formula, space group, functional, calculated band gap [eV]
Hf2Cd, I4/mmm, DFT-PBE, 0.00